Calculated properties

According to PBEsol at r2SCAN's lattice, a C-for-O substitution next to a C-for-O substitution in monoclinic HfO<sub>2</sub> in P2<sub>1</sub>/c, No. 14 (charge 0, at a 4-fold site of O and a 3-fold site of O, C1 symmetry, local vibrational mode: the only one, mainly a stretch of C-C) (remark: its lab check passed, but had no case like this) has a ν<sub>harm</sub> of 1317 cm-1.

According to r2SCAN meta-GGA, interstitial N in a stack of orthorhombic Hf0.5Zr0.5O2 between TiN(111) electrodes (1.4 Å from the outermost atomic plane of the electrode at interface 1, 6.3×10¹³ cm⁻²) (remark: one site in one model; not checked against measurements) has a defect formation energy at the electrode Fermi level, referenced to N<sub>2</sub> molecules of -3.99 eV.

At the HSE06 hybrid DFT level, a N antisite on the Si site in β-Si<sub>3</sub>N<sub>4</sub> (charge +2, spin 1/2, about Cs symmetry, nucleus: Si with 4 N at 1.72 to 1.73 Å, 1.72 Å from the atom with the most spin, the lower in isotropic coupling's size of 2 such) (remark: the isotropic part lacks core polarization) shows a ²⁹Si A-tensor principal component of least magnitude of 29.2 MHz, a ²⁹Si principal hyperfine coupling constant (intermediate in magnitude) of 30.4 MHz and a largest-magnitude principal component of A(²⁹Si) of 31.9 MHz.

At the RPBE level, hcp Re (20-25)[1-210] symmetric tilt grain boundary (remark: not checked against measurements; a lower structure may exist; the work of separation may be too high; may not be converged) shows a separation work of 5.12 J/m^2.

According to PBE0-D3(BJ)/SMD//B3LYP-D4, Si–N bond rupture upon HF attack on the silicon nitride model compound SiH(OH)<sub>2</sub>-NHSiH<sub>3</sub> in aqueous media (extra explicit waters: 3, etchant: 1 M, mechanism: associative, path: alternative to the lowest found) (remark: this method missed its lab check; ωB97M-V's Si-N barriers are far below those from measured etch rates) has a Gibbs energy of activation at 25 °C taken as the largest increase from the reactants or any preceding minimum of 60.1 kJ mol⁻¹.

According to detailed balance with unit sticking on r2SCAN+rVV10//rev-vdW-DF2, RuCl2(CO)3 adsorbed on Ru/Si-terminated CsCl-type RuSi(110) (remark: the same calculation in rev-vdW-DF2 missed its lab check on binding energies) has a log10 k<sub>des</sub>(200 °C) in s⁻¹ of -17.0, a log10 k<sub>des</sub>(300 °C) in s⁻¹ of -10.8 and a log10 k<sub>des</sub>(400 °C) in s⁻¹ of -6.6.

According to ωB97X-D3(BJ), the gas-phase silylation AlH(CH3)2 + SiH2Cl2 → AlH(SiHCl2)(CH3) + CH4 has a length of the first reactant's aluminum–carbon bond undergoing reaction of 1.95 Å, a MBO(Al–C) for the reacting bond in the first reactant of 1.06, a Hirshfeld charge q_Al in reactant 1 of 0.55 e, a separation between the H and Si atoms of the second reactant's reacting bond of 1.47 Å and a Mayer bond order of the second reactant's reacting hydrogen–silicon bond of 0.94.

According to r2SCAN meta-GGA, a Zn atom (neighbours O at 1.95, 1.95, 2.03 and 2.06 Å; nearest metal Ga at 2.72 Å; 4.51 Å from the defect) at interstitial H (charge 0; as H on metal; nearest metals Zn at 1.7 Å, Zn at 1.8 Å, Zn at 3.0 Å, Zn at 3.2 Å and Zn at 3.3 Å) in amorphous Ga-Zn oxide (Ga:Zn = 1:5) (remark: a learned potential made the glass; this form is never the stable one in HSE06) has a spin-up minus spin-down s-electron count in the atomic PAW sphere of -0.001 electrons, a l = 1 projected spin population in the atom's PAW augmentation sphere of -0.001 electrons and an atomic d spin population ρ<sub>d</sub> within the PAW radius of 0.003 electrons.

At the r2SCAN with HSE06 band edges level, Cr in an interstitial position in ordered Hf<sub>0.5</sub>Zr<sub>0.5</sub>O<sub>2</sub> in Cmmm, No. 65 (under the most favourable growth conditions for the dopant, Δμ_Cr = 0 eV relative to the elemental phase) (remark: a lower state may be missing; an unsure finite-size correction; not checked against measurements) shows a formation energy in the +5 charge state with the Fermi level at the valence band maximum of -9.99 eV and a formation energy in the +4 charge state with the Fermi level at the valence band maximum of -9.64 eV.

At the ωB97M(2)//PBE0-D3(BJ) level, the gas-phase reaction SiMe2Cl2 + HF → SiMe2FCl + HCl (remark: not checked against measurements; the barrier from the reactants' complex may be much higher) shows an enthalpy of activation, ΔH‡, at T = 298 K for a single step, with separated reactants as the zero of enthalpy of 113.1 kJ mol⁻¹.

According to r2SCAN+rVV10, a top Li atom (originally bonded to 5 F) on LiF surface with (100) orientation (simulation cell with a 1.18 nm² cross-section parallel to the surface) has a Bader atomic charge of Li of 0.92 e and a minimum Li-surface bond length of 1.95 Å.

According to RPBE on rescaled r2SCAN geometries, H<sub>i</sub> diffusion in IrO<sub>2</sub> in P4<sub>2</sub>/mnm, No. 136 (remark: not checked against measurements) has a diffusion barrier along [001] without ZPE correction of 0.89 eV and a diffusion barrier along [001] with r2SCAN zero-point correction of 0.74 eV.

According to harmonic transition-state theory on RPBE//rev-vdW-DF2, SiH<sub>2</sub>F<sub>2</sub>(ads) → SiH<sub>2</sub>F(ads) + F(ads) on CoSi(100) with mixed Co/Si termination (remark: it probably has a faster way to split) has a log10 of the forward rate coefficient in s⁻¹ at 200 °C of 5.6, a log10 of the forward rate coefficient in s⁻¹ at 300 °C of 6.7, a log10 of the forward rate coefficient in s⁻¹ at 400 °C of 7.5, a log10 of the reverse rate constant in s⁻¹ at 300 °C, per site at unit coverages of 8.9 and a log10 of the fraction of gas-phase collisions with the surface that lead to reaction at 300 °C of -4.1.

At the PBE0-D3(BJ)//ωB97X-D3(BJ) level, F⁺ fragment ion production via e⁻ + SiF<sub>3</sub>(OH) → SiF<sub>2</sub>(OH) + F⁺ + 2e⁻ in the gas phase (remark: not checked against measurements) shows a thermodynamic threshold (T = 0 K) of 24.19 eV.

According to B2GP-PLYP-D3(BJ)//ωB97X-D3(BJ), the gas-phase dissociative electron attachment e⁻ + tBu-dad → (CH3)3CNCHCHNC(CH2)(CH3)2⁻ (rearranged) + H (parent molecule: 1,4-di-tert-butyl-1,4-diazabutadiene) (remark: not checked against measurements) has a thermodynamic threshold (T = 0 K) of 2.55 eV.

At the PBE0-D3(BJ)/SMD//B3LYP-D4 level, the aqueous cleavage of the Ge-O bond of GeH2(SiH3)-OH (a cluster model of SiGe) by H2O2 (keeping its O-O bond) (3 further explicit waters, etchant at 1 mol/L, associative path) (remark: this method missed its lab check) shows a G(reactant complex) − G(separated reactants) at 25 °C of 16.0 kJ mol⁻¹, a Gibbs free energy of the first transition state (Ge-O bond formation and 2 H transfers) relative to the separated reactants at 25 °C of 82.8 kJ mol⁻¹, a relative Gibbs energy of the intermediate adduct (25 °C, separated reactants taken as zero) of 82.8 kJ mol⁻¹, a ΔG‡ of TS2 (Ge–O scission with 2 H transfers, 25 °C) measured from the separated reactants of 85.0 kJ mol⁻¹ and a Gibbs free energy change from the separated reactants to the product complex at 25 °C of 17.3 kJ mol⁻¹.

At the HSE06 + Boltzmann transport with a constant relaxation time level, Pt<sub>8</sub>In<sub>2</sub>As in P4/mmm, No. 123 (r2SCAN-optimized geometry) (remark: the same calculation in r2SCAN missed its lab check on Hall coefficients for a constant mean free path) shows an ordinary low-field Hall coefficient R<sub>H</sub> for B ∥ a at 295 K (negative for electrons) of 5.10 ×10⁻¹⁰ m³/C, a low-field ordinary Hall coeff. (295 K, B ∥ c, n-type negative) of 8.70 ×10⁻¹⁰ m³/C and an ordinary ⟨R<sub>H</sub>⟩ (295 K, B → 0, orientation average) of 6.30 ×10⁻¹⁰ m³/C.

According to RPBE on rescaled r2SCAN geometries, He trapped at a vacancy of Ti in TiN in Fm-3m (He next to 6 N, including the vacancy's formation, He taken from He gas, removed Ti referred to the pure element) (remark: not checked against measurements) has a solution energy E<sub>sol</sub> excluding zero-point energy of 4.11 eV and a dissolution energy with r2SCAN zero-point correction of 4.22 eV.

According to PBE0-D3(BJ)//ωB97X-D3(BJ), the gas-phase protolysis Rh(cod)Cp + HI → Rh(cod)I + CpH (cod: 1,5-cyclooctadiene) (remark: the same calculation in ωB97M-V missed its lab check on activation energies; the saddle lies below the separated products) has an activation enthalpy at 298 K relative to the separated reactants on the singlet surface of 30.1 kJ mol⁻¹.

At the HSE06//r2SCAN+rVV10 level, a rearranged model of OH-containing a-Ta<sub>2</sub>O<sub>5</sub> with HF adsorbed at an areal density of 6.3 nm⁻² (simulation cell with a 1.27 nm² cross-section parallel to the surface) (remark: a rebuilt layer, which a real surface needn't reach; one patch of a glass that a learned potential made) shows a shift of the vacuum level from the unmodified surface, relative to the potential deep in the slab of 1.18 eV.

At the PBEsol on HSE06 geometries level, Fe on Al's site in α-Al2O3 in R-3c (charge +2, spin 3/2, about C3 symmetry, nucleus: Fe with 6 O at 1.80 to 1.91 Å, part of the defect and with the most spin) shows a spin density integrated over the atom's Voronoi cell of 2.232 electrons.

At the r2SCAN meta-GGA level, Re segregated at the Σ9 (114)[1-10] symmetric tilt grain boundary in bcc Mo (solute swapped for a Mo atom 3.4 Å from the plane of the boundary, one per 0.84 nm² of boundary area) (remark: this method missed its lab check) shows an energy of the segregated solute minus that of the solute on a substitutional site in bulk Mo of -0.15 eV.

According to DD-r2SCAN, a Se-for-C substitution in 4H-SiC in P6<sub>3</sub>mc, No. 186 (hexagonal C site, spin moment 0 μB in charge state +2 and 1 μB in charge state +1) (remark: such values missed their lab check) has a vertical absorption energy for exciting an electron from the defect at charge +1 to the conduction band of 1.64 eV and a vertical emission energy for radiative hole capture at charge state +1 of 1.86 eV.

According to r2SCAN meta-GGA, ThCr2Si2-type ScCo<sub>2</sub>Si<sub>2</sub> has a lattice parameter a of 3.746 Å and a c lattice constant of 9.540 Å.